Calculated properties

With rev-vdW-DF2, we obtain for a neutral Sn-on-S antisite (site 5 of 8) in Ti2SnPtS8 in P3m1 (36-atom cell, from the pure elements) a formation energy of 1.16 eV.